| crystal | space group | case | method | calculated direct gap E<sub>g</sub>,dir [eV] |
|---|---|---|---|---|
| MgHgSe<sub>2</sub> | #115 | - | HSE06@PBE | 1.479 |
| double perovskite barium magnesium tungstate | #225 | - | LDA (VWN) | 2.901 |
| rubidium dichloroiodate | #166 | at the lattice parameters of CsICl<sub>2</sub> | AM05 | 2.425 |
| LiAsCl<sub>6</sub> | #148 | - | DFT-PBEsol | 1.253 |